First-principles data

Os-Al compound OsAl in #221, vacancy-mediated lanthanum diffusion, substituting for Al, as a complex with a vacant Al site / r2SCAN (remark: in the lowest pair an atom of Os has filled the Al vacancy and left its own site empty) / net atomic charge of La from Bader analysis, lowest-energy state 0.87 e / m_La, lowest-energy state 0 μ_B / relaxation volume Ω_rel of the lowest-energy state 11.3 Å³ / nearest lanthanum-osmium separation in the lowest-energy state 2.59 Å / nearest lanthanum-aluminum separation in the lowest-energy state 2.95 Å
IrH(PF3)3 adsorbed on Ir(111) precovered with 5.0 P per nm², 1.61 nm² cell / rev-vdW-DF2 / Bader charge on the adsorbate (net) -0.11 e / work function shift upon adsorption 0.08 eV / maximum harmonic vibrational wavenumber of the adsorbate 2055 1/cm
Ti2CN in I41/amd, interstitial In, an ordered alloy / r2SCAN (remark: not checked against measurements; it pushes an atom of N off its site) / heat of solution of In from bulk indium 12.84 eV
Cu in Fm-3m, cleavage through a sheet of S on Cu sites in the (111) plane, 6.03 S per nm² or 1 per 3 primitive cells of the plane, neutral cell, cut between atomic planes 2.06 Å apart / RPBE on rescaled r2SCAN geometries (remark: not checked against measurements) / relaxed work of separation W_sep (both surfaces combined) 1.00 J/m^2
a-In–Ga–Zn–O with cation ratio In:Ga:Zn = 2:1:2, O atom (bonded to 1 In and 2 Zn; 1.64 Å from the defect) at interstitial H (charge +1; as a hydroxyl; nearest metals Zn at 2.5 Å, In at 2.6 Å, In at 2.7 Å, Zn at 2.9 Å and In at 3.1 Å) / r2SCAN (remark: not checked against measurements; a learned potential made the glass; without the cell's charged background, about 0.2 eV higher per unit of positive charge; with the core hole its sign may differ) / initial-state O 1s binding energy relative to the average for oxygen in the defect-free film -0.42 eV / initial-state ΔBE(O 1s) vs. the same atom without the defect 0.15 eV
the reaction Rh(CH2CHCH2)3* → Rh(CH2CHCH2)2* + CH2CHCH2* on Rh(211) precovered with 7.3 CO per nm², 1.78 nm² cell / optB88-vdW//rev-vdW-DF2 (remark: the same calculation in rev-vdW-DF2 missed its lab check on clean surfaces' barriers; it binds differently on the clean surface; the clean surface's value is doubtful) / ETS(covered) − ETS(clean), both relative to the gas phase 1.49 eV
otherwise hydrogen-terminated Si(110) surface, reaction SnH3* + H* → SnH2* + H2(g) (elimination from an adsorbed fragment; the group's H leaves with the other site's H) at two bonded surface atoms (Ge-SnH3 and Ge-H), slab area 1.25 nm² per cell / r2SCAN+rVV10 (remark: not checked against measurements; the path's product lies well above the lowest) / reaction energy to the separated products 1.44 eV / reaction energy excluding product desorption 1.34 eV / energy of desorption of the volatile reaction product 0.10 eV
corundum (Al2O3), pair made of a germanium-for-aluminum substitution and an aluminum vacancy defect (Ge_Al–v_Al), lowest formation energy configuration for each q / DD-r2SCAN (remark: the supercell may bias an open shell's anisotropy; not checked against measurements) / ∂E^f/∂ε_biax, (001) plane, tensile ε > 0, q = -1, EF = VBM -125 meV/% / strain derivative of the defect formation energy for uniaxial stress along [100] (tensile strain positive), charge state -1, EF at the VBM, minimum over defect orientations -56 meV/% / maximum strain derivative of the defect formation energy over orientations, uniaxial tension along [100], charge state -1, Fermi level at the VBM -34 meV/%
HfO2 (hafnium oxide) in #29, pair made of a lanthanum-for-hafnium substitution and an yttrium-for-hafnium substitution (La_Hf–Y_Hf), defect charge -1, electron spin 1/2, point symmetry ~C1 / PBEsol on HSE06 geometries (remark: this charge is never the stable one; the electron may be partly the host's own) / total spin-up minus spin-down population of the Hf atoms -0.01 electrons / total spin-up minus spin-down population of the La atoms 0.04 electrons / total spin-up minus spin-down population of the O atoms 0.97 electrons / total spin-up minus spin-down population of the Y atoms 0.00 electrons
a-GaZnO (Ga:Zn = 2:1), Ga atom (bonded to 4 O; 2.84 Å from the defect) at an O vacancy (charge +2; the missing O was bonded to 3 Ga; nearest metals Ga at 2.1 Å, Ga at 2.1 Å, Ga at 2.6 Å, Ga at 2.8 Å and Zn at 2.9 Å) / r2SCAN (remark: not checked against measurements; a learned potential made the glass; without the cell's charged background, about 0.2 eV higher per unit of positive charge; with the core hole its sign may differ) / initial-state Ga 1s binding energy relative to the average for gallium in the defect-free film -0.09 eV / initial-state ΔBE(Ga 1s) vs. the same atom without the defect 0.01 eV
W in #229, foreign In atom on the (110) crystal face, unreconstructed vicinal (5 4 -1) surface, steps along [1-11], terrace width 11.6 Å, one In atom per 8.2 Å of step length / PBEsol (remark: the same calculation in r2SCAN+rVV10 missed its lab check) / step binding energy (most stable step site vs. most stable terrace site, positive if the step is favored) 0.36 eV / change in step line energy upon In segregation from the terrace to the step edge -44 meV/Å / log10 of the step-to-terrace site occupancy ratio (most stable site of each, dilute Boltzmann estimate at 25 °C) 6.1 / log10 of the step-to-terrace site occupancy ratio (most stable site of each, dilute Boltzmann estimate at 200 °C) 3.9 / log10 of the step-to-terrace site occupancy ratio (most stable site of each, dilute Boltzmann estimate at 400 °C) 2.7
SiO2 layer on the (001) surface of germanium, Ge dangling bond (backed by two Ge and one O) with P in place of the Ge (charge 0; 0.6 Å into the Ge from the interface; nearest its centre are P at 0.0 Å, O at 1.6 Å and Ge at 2.4 Å) in a stack / PBEsol on HSE06 geometries (remark: atoms' shifts narrowly missed their lab check; one small model of the interface) / defect-induced initial-state Ge 2p CLS of a single atom at 4.2 Å from the centre of the defect -0.01 eV / defect-induced initial-state O 1s CLS of a single atom at 4.2 Å from the centre of the defect 0.21 eV
WC (tungsten carbide) in #187, interstitial rhenium atom (Re_i) / PBEsol on r2SCAN geometries (remark: not checked against measurements) / heat of solution of Re from bulk rhenium 11.38 eV
the reaction Co(CH2CHCH)(CO)3* → Co(CO)3* + CH2CHCH* on Co/Si-terminated CoSi2(110) / RPBE//rev-vdW-DF2 (remark: further bonds break past the saddle) / transition-state energy relative to the adsorbed reactant 0.17 eV
interstitial Be atom in porous organosilicate glass (SiCOH) with two methyls per three Si atoms, net charge 0, mean of the cells / r2SCAN (remark: the glass is a bond-switching model) / Be Bader charge, initial configuration of migration 1.75 e / total magnetization at the starting point of the migration path 0.0 μ_B / distance from Be to its nearest atom at the start of migration 1.43 Å / initial-state strain energy of the glass matrix for migration 8.68 eV
bixbyite In2O3, pair made of a silicon-for-indium substitution and a titanium-for-indium substitution (Si_In–Ti_In), charge +2, on the In site with 6 O at 2.13 to 2.23 Å, atom: O with 1 Si at 1.69 Å and 2 In at 2.33 to 2.47 Å, 1.7 Å from the defect / PBEsol ΔSCF on r2SCAN geometries (remark: such values missed their lab check) / ΔBE(O 1s) vs. defect-free bulk 1.04 eV